r2SCAN run on MoSe8W3 (space group No. 187) (remark: doubtful: it includes the strain energy of another functional's geometry) finished: formation energy = -0.6 eV per atom
PBE run on CoNbPtSi3 (space group No. 26) finished: formation energy = -0.5 eV per atom
PBE+D3(BJ) run on PtS4Ta (space group No. 10) finished: formation energy = -0.7 eV per atom
revTPSS run on AsBrCd2 (space group No. 187) (remark: doubtful: it includes the strain energy of another functional's geometry) finished: formation energy = -0.2 eV per atom
PBEsol run on CdNa2SnTe4 (space group No. 121) finished: formation energy = -0.5 eV per atom
WC run on AlAs5Ga7N3 (space group No. 8) finished: formation energy = -0.3 eV per atom
rSCAN run on AlBP2 (space group P-4m2) finished: formation energy = -0.3 eV per atom
PET-OMat-S (machine-learned potential) run on CoS2SbTe2 (space group No. 187) finished: formation energy = 0.1 eV per atom